Q: What does TASK give for V_O near the m-HfO$_2$(001)/a-SiO$_2$ interface (3.4 Å into the monoclinic HfO2 from interface 1, at a site bonded to 3 Hf) (remark: one site in one model; the defect moves or rebonds away from this site; the same calculation in HSE06 missed its lab check)?
A: The thermodynamic transition level ε(+2/0) referenced to the valence band maximum of monoclinic HfO$_2$ is 4.13 eV.

Q: What does r2SCAN-D4//ωB97X-D3(BJ) give for F⁺ fragment ion production via e⁻ + OsF$_5$ → OsF$_4$ + F⁺ + 2e⁻ in the gas phase (remark: not checked against measurements; a ground state's spin is unsure)?
A: The reaction threshold energy from thermochemistry at 0 K is 21.02 eV.

Task: estimate the HSE06 ΔSCF on r2SCAN+rVV10 geometries result for an N atom (bonded to 2 C, and to Hf of the surface) of intact adsorbed pyridine on F-terminated m-HfO$_2$(-111) (18.3 F nm⁻²) (coverage 0.76 per nm²) (remark: not checked against measurements; the surface is metastable, as it has a lower form; a bond of the surface opens).
Answer: core-level N 1s binding-energy shift (relative to N bonded to 2 C in gaseous pyridine) 1.52 eV

Q: What does CCSD(T)//ωB97X-D3(BJ) give for dissociative electron attachment to gas-phase GeHCl$_2$ yielding H⁻ and GeCl$_2$ (remark: not checked against measurements)?
A: The reaction threshold energy from thermochemistry at 0 K is 0.57 eV.

Task: estimate the PBEsol ΔSCF on r2SCAN+rVV10 geometries result for a C atom (in C6H10; bonded to 3 H and C; one of 2 alike) of reacted 3-hexyne (inserted into a surface Si-O bond) on dried amorphous SiO$_2$ surface with strained, exposed Si and a free OH density of 1.4 nm⁻² (coverage 0.69 per nm²) (remark: not checked against measurements; one small patch, and a learned potential made the glass; the surface is metastable, as it has a lower form; other products may be lower).
Answer: core-level C 1s binding-energy shift (relative to C bonded to 3 H and C in gaseous hexyne) -0.20 eV

Task: estimate the optB88-vdW//r2SCAN+rVV10 result for the reaction HfCp(NMe2)3 → C11H22HfN3* + H* (by C-H scission; HfCp(NMe2)3 = (cyclopentadienyl)tris(dimethylamido)hafnium) at a full inhibitor layer of CF3COOH (bound by CF3COOH → C2OF3* + O* + ½ H2; 3.4 per nm²), less one molecule per cell, on W(110) (clean surface) (1.48 nm² cell) (remark: not checked against measurements).
Answer: E$_{TS}$ relative to the separated reactants -1.57 eV, ΔE‡ (from the adsorbed state) -0.03 eV and inhibitor-induced shift in transition-state energy (inhibited minus uninhibited surface, each at its best site) 0.95 eV

Q: What does r2SCAN+rVV10 give for a C atom (in CH3; bonded to 3 H, and to 3 Mo of the surface) of reacted HfCp2Me2 (split into C11H13Hf (on Mo) and CH3 (on Mo)) on bare Mo(110) slab (coverage 0.89 per nm²) (remark: other products may be lower)?
A: The d$_{min}$(C–H) is 1.11 Å, the d$_{max}$(C–H) is 1.12 Å, the shortest C–Mo bond length to the surface is 2.29 Å, the longest C–Mo bond length to the surface is 2.46 Å and the Δz above the uppermost heavy atom of the adsorbate-free surface is 1.8 Å.

Task: estimate the HSE result for the complex formed by the O self-interstitial and the O self-interstitial in β-Ga$_2$O$_3$ (charge +1, spin 1/2, about C1 symmetry, nucleus: Ga with 4 O at 1.79 to 2.03 Å, 2.41 Å from the atom with the most spin) (remark: this charge is never the stable one; the isotropic part lacks core polarization).
Answer: ⁶⁹Ga A-tensor eigenvalue of least magnitude -6.28 MHz, gallium-69 hyperfine parameter along the principal axis of second-strongest coupling -9.47 MHz and ⁶⁹Ga principal hyperfine coupling constant (largest in magnitude) -10.2 MHz

Q: What does r²SCAN give for a substitutional Zn impurity at the Cu site in cubic Cu$_2$O (Pn-3m) (in its lowest form at each charge) (remark: the supercell may bias an open shell's anisotropy; not checked against measurements)?
A: The min. slope of formation energy vs. (001) biaxial tensile strain across orientational variants of the defect, charge 0 is -23 meV/%, the biaxial strain coefficient of the defect formation energy ((001) plane, tensile positive), highest value over all orientations, charge state 0 is 7 meV/%, the strain derivative of the defect formation energy for uniaxial stress along [110] (tensile strain positive), charge state 0, minimum over defect orientations is -14 meV/% and the maximum ∂E$_{form}$/∂ε over orientations, uniaxial tension along [110] with lateral relaxation, charge state 0 is 5 meV/%.

Task: estimate the HSE06-D3(BJ)//r2SCAN+rVV10 result for the etch step (*Ge)2(*SiH)GeH + H2O(g) → (*Ge)2GeH(OH) + *SiH2 (H2O breaking the Ge-Si dimer bond) on Si$_{0.5}$Ge$_{0.5}$(100)-2×1 capped with one H per dimer atom (1.22 nm² cell) (remark: r2SCAN+rVV10 missed its lab check on barriers; one random arrangement of the alloy).
Answer: ΔE‡ relative to the adsorbed state 1.53 eV, transition state energy with respect to the separated reactants 1.30 eV, activation energy of the reverse reaction 1.30 eV and effective barrier, defined as the largest rise from any state to a later state 1.53 eV

Q: What does r²SCAN give for the complex formed by a substitutional Mg impurity at the Si site and a substitutional P impurity at the Si site in β-Si$_3$N$_4$ (P6$_3$/m) (charge 0, C1 symmetry, local vibrational mode: the only one, mainly a stretch of N-P)?
A: The harmonic vibrational frequency is 1214 1/cm and the harmonic vibrational frequency with one ¹⁴N atom 1.57 Å from the defect's P replaced by ¹⁵N is 1187 1/cm.

Task: estimate the r2SCAN+rVV10//rev-vdW-DF2 result for anti-CdI2-type Ti$_2$O (remark: not checked against measurements).
Answer: Gibbs energy of formation, harmonic approximation, 200 °C, O$_2$ pressure 1 bar, from solid Ti -1.865 eV/atom, Gibbs energy of formation, harmonic approximation, 300 °C, O$_2$ pressure 1 bar, from solid Ti -1.829 eV/atom and Gibbs energy of formation, harmonic approximation, 400 °C, O$_2$ pressure 1 bar, from solid Ti -1.794 eV/atom

Q: What does PBE0-D3(BJ)//ωB97X-D3(BJ) give for the gas-phase dissociative electron attachment e⁻ + 4-NCC6H4NH2 → C7H4N (SMILES N#Cc1cc[c]cc1) + NH2⁻ (parent molecule: 4-aminobenzonitrile) (remark: not checked against measurements)?
A: The reaction threshold energy from thermochemistry at 0 K is 3.99 eV.

Task: estimate the PBE0-D3(BJ) result for the gas-phase reaction Zn(nacnac)2 → Zn(nacnac) + nacnac (nacnac: N,N'-dimethyl-2,4-pentanediiminato) (remark: not checked against measurements).
Answer: bond dissociation enthalpy, ΔH_298 393.0 kJ/mol and molar reaction entropy Δ_rS_m at 298 K and 1 bar 221 J/(mol K)

Q: What does transition-state theory on PBE0-D3(BJ) on r2SCAN+rVV10 geometries give for one N2 molecule in Al$_2$O$_3$ with an amorphous structure (remark: not checked against measurements; a learned potential made the glass; for the intact gas, which may also react with the glass; uncertain by an order of magnitude or more; a real film may be far more permeable; in some cells a lower path may be missing, or the gas is partly an ion, which semilocal DFT favours, or one of the path's saddles is unconfirmed, so the barrier may be too low, or the gas only turns or shifts at the saddle)?
A: The decadic logarithm of the gas permeability coefficient in mol/(m s Pa), low-concentration limit, 25 °C, median of 5 model cells is -105.0, the decadic logarithm of the gas permeability coefficient in mol/(m s Pa), low-concentration limit, 200 °C, median of 5 model cells is -71.9 and the decadic logarithm of the gas permeability coefficient in mol/(m s Pa), low-concentration limit, 400 °C, median of 5 model cells is -55.1.

Task: estimate the r2SCAN+rVV10//rev-vdW-DF2 result for the reaction HiPr-amd* → iPr-amd* + H* on Si-terminated CoSi2(111) (HiPr-amd: N,N'-diisopropylacetamidine, iPr-amd: N,N'-diisopropylacetamidinate) (remark: the same calculation in rev-vdW-DF2 missed its lab check; the barrier may be too low, as DFT didn't follow the whole path).
Answer: activation energy (E$_a$) relative to the adsorbed reactant state 0.91 eV and transition-state energy relative to the gas-phase reactant -0.85 eV

Q: What does scalar-relativistic r2SCAN give for the nitrogen–vanadium neutral-atom pair in isolation (lowest electronic state found, classical scattering by the repulsive part of the potential, N striking V at rest, by laboratory energy) (remark: not checked against measurements)?
A: The nuclear stopping power per unit atomic number density at 127 eV is 81.9 eV Å², the nuclear stopping power per unit atomic number density at 382 eV is 147 eV Å², the nuclear stopping power per unit atomic number density at 1275 eV is 229 eV Å² and the nuclear stopping power per unit atomic number density at 3825 eV is 278 eV Å².

Q: What does HSE give for O-deficient site (V_O) with added N close to the a-HfO$_2$/a-InGaZn$_4$O$_7$ interface (1.8 Å into the amorphous InGaZn4O7 from interface 1) (remark: one site in one model; a lower structure may be missing; includes a wider rearrangement of the stack; not checked against measurements)?
A: The energy released on binding a free N atom, with the defect in charge state +2 both before and after is 1.96 eV, the binding energy of N relative to a free N atom (positive if bound), Fermi level at the VBM of amorphous InGaZn$_4$O$_7$ is 5.97 eV and the binding energy E$_b$ referenced to an isolated N atom, positive for a bound state, for the Fermi level at the middle of the amorphous InGaZn$_4$O$_7$ band gap is 3.50 eV.

Q: What does CCSD(T)//ωB97X-D3(BJ) give for the gas-phase ligand exchange NbF5 + BCl3 → NbClF4 + BCl2F (remark: not checked against measurements)?
A: The reaction enthalpy ΔH$_r$ (298 K) is -33.2 kJ/mol.

Task: estimate the ωB97M-V//ωB97X-D3(BJ) result for gaseous MnOBr (name: bromooxomanganese) (remark: spin-contaminated).
Answer: Br 4p character of the vertically ionized orbital 69 %, O 2p character of the vertically ionized orbital 18 %, Mn 3d character of the vertically ionized orbital 12 % and RMS radius of the vertically ionized orbital 2.0 Å

Q: What does ωB97X-D3(BJ) give for gaseous Ni(OH) (name: hydroxonickel)?
A: The zero-point vibrational energy is 0.325 eV.

Task: estimate the B2GP-PLYP-D3(BJ)//ωB97X-D3(BJ) result for the gas-phase dissociative electron attachment e⁻ + VO(OMe) → VO⁻ + OCH3 (remark: not checked against measurements; spin-contaminated).
Answer: reaction threshold energy from thermochemistry at 0 K 3.04 eV

Task: estimate the r2SCAN-D4//ωB97X-D3(BJ) result for the gas-phase dissociative ionization e⁻ + GeCl3(NCO) → GeCl2(NCO)⁺ + Cl + 2 e⁻ (remark: not checked against measurements).
Answer: reaction threshold energy from thermochemistry at 0 K 12.20 eV

Q: What does scalar-relativistic r2SCAN give for the chlorine–bromine neutral-atom pair in isolation (lowest electronic state found, relative to the separate atoms) (remark: not checked against measurements)?
A: The interatomic potential at 0.5 Å is 1170.3 eV, the interatomic potential at 0.6 Å is 649.8 eV, the interatomic potential at 0.7 Å is 394.4 eV, the interatomic potential at 0.8 Å is 256.0 eV, the interatomic potential at 0.9 Å is 169.6 eV and the interatomic potential at 1 Å is 111.9 eV.

Task: estimate the r2SCAN+rVV10 result for the reaction SiH3CH3(g) → SiH3* + CH3* (dissociative adsorption) at two neighbouring top atoms (bare Si and bare Si) on otherwise H-terminated Si(111) (1.15 nm² cell).
Answer: transition-state interatomic distance of the Si–Si bond made in the reaction 3.18 Å, R(C-Si) in the transition-state geometry, new bond 2.05 Å, TS bond length of the Si–C bond that is cleaved 2.15 Å and lower limit of the transition-state imaginary frequency 370 1/cm

Task: estimate the RPBE//rev-vdW-DF2 result for the reaction Al(Me-amd)(CH3)2* → Al(Me-amd)(CH3)* + CH3* on Ru(0001) (Me-amd: N,N'-dimethylacetamidinate).
Answer: transition-state energy relative to the gas-phase reactant 0.08 eV

Task: estimate the ωB97M-V//r2SCAN+rVV10 result for the reaction O-H* + Ru(EtCp)2 → O-Ru(EtCp)* + EtCpH (Ru(EtCp)2 = bis(ethylcyclopentadienyl)ruthenium) at a full inhibitor layer of acetylacetone (enol) (bound by Hacac + OH* → C5H7O2* + H2O; 3.1 per nm²) on a-Ta$_2$O$_5$ (4.7 OH/nm²) (1.27 nm² cell) (remark: not checked against measurements; one patch of a glass that a learned potential made; the slab has a lower form).
Answer: reaction energy to the adsorbed products, relative to the separated reactants 1.08 eV and ΔE$_r$ for non-interacting reactants going to non-interacting products 1.59 eV

Task: estimate the HSE06 on r2SCAN geometries result for an O atom (bonded to 2 In and 2 Zn; 2.34 Å from the defect) at interstitial H (charge -1; as H on metal; nearest metals Zn at 1.8 Å, In at 2.0 Å, In at 2.4 Å, Ga at 2.7 Å and Ga at 2.7 Å) in amorphous InGaZnO$_4$ quenched at 3 K/ps (remark: such values missed their lab check; a learned potential made the glass; usually not the lowest form at this charge).
Answer: oxygen-17 quadrupolar coupling C_Q 2.61 MHz

Q: What does r2SCAN+rVV10 give for SrTiO$_3$ in its perovskite form ((110) film at +3% biaxial strain, space group Cc, pseudocubic axes a ≤ b) (remark: this method missed its lab check; the cell is polar, so this may be a frozen ferroelectric's response; r2SCAN+rVV10 missed a lab check of how strain shifts anatase's soft mode; omits the quantum motion that keeps real SrTiO3 non-polar)?
A: The soft-mode frequency along the a axis is 77 1/cm, the b-axis soft-mode frequency is 77 1/cm, the frequency of the c-polarised soft phonon is 66 1/cm, the soft-mode share of the a-axis lattice permittivity is 0.10, the ratio of the soft-mode dielectric strength to the ionic permittivity along b is 0.10 and the proportion of the ionic dielectric response along c arising from the soft phonon is 0.25.

Task: estimate the ωB97M-V/SMD//B3LYP-D4 result for the tin-oxo resist model compound Sn(CH$_3$)(OH)$_2$-OSn(OH)$_2$CH$_3$ undergoing Sn–O cleavage by H$_3$PO$_4$ in aqueous medium (3 further explicit waters, etchant at 1 mol/L, a path on which the metal first binds the new group) (remark: this method missed its lab check; the metal has fewer neighbors than in many solids, so may react far more easily than its film; the metal may hold too few waters; ωB97M-V's barriers on metals are below measured ones; forms with a further bridge, which can be much lower, were left out).
Answer: Gibbs free energy of activation ΔG‡ at 25 °C for the greatest climb from the reactants or any previously reached minimum (whether or not on the path) 26.6 kJ/mol and log10 of the reaction rate per bond in 1/s from the Eyring equation at 25 °C with 1 M etchant 8.1

Task: estimate the ωB97M-V//ωB97X-D3(BJ) result for the product complex of the gas-phase ligand exchange BBr3 + AlH3 → BHBr2 + AlH2Br (singlet) (remark: not checked against measurements).
Answer: enthalpy change from the free reactants at 298 K -215.9 kJ/mol

Task: estimate the r2SCAN+rVV10 result for a top Hf atom (originally bonded to 6 F) carrying 1 Cl (the surface has 1 F fewer) on amorphous-state HfOF$_2$ (1.39 nm² cell) (remark: one site of one small amorphous model).
Answer: Bader net atomic charge (NAC) of Hf 2.82 e, Δz of the Hf atom (positive outward) 0.04 Å, length of the shortest bond between Hf and a surface atom 2.01 Å and number of surface bonds retained by the Hf atom 5